r2SCAN+rVV10 predicts that the reaction H2Se(g) → SeH* + H* (dissociative adsorption; SeH goes to the In atom and H to the P atom) at the two atoms of one dimer (bare In and bare P) on clean InP(001) (2×4) surface reconstructed with mixed dimers (lateral cell size 2.77 nm²) (remark: charges from the smooth valence density) has a QTAIM charge on the reacting In atom at the transition state of 0.49 e, a QTAIM charge on the reacting P atom at the transition state of -0.82 e, a QTAIM charge on the reacting Se atom at the transition state of -0.12 e and a QTAIM charge on the reacting H atom at the transition state of 0.10 e.

r2SCAN+rVV10 gives the reaction GaCl2* + H* → GaCl* + HCl(g) (elimination from an adsorbed fragment; the group's Cl leaves with the other site's H) at two bonded surface atoms (In-H and N-GaCl2) on otherwise clean InN(10-10) surface (lateral cell area of 1.61 nm²) (remark: the saddle covers only part of the step; the surface rearranged as it relaxed) a q_Bader of the reacting In atom at the TS of 1.50 e, a q_Bader of the reacting H atom at the TS of -0.44 e, a q_Bader of the reacting Ga atom at the TS of 1.56 e and a q_Bader of the reacting Cl atom at the TS of -0.63 e.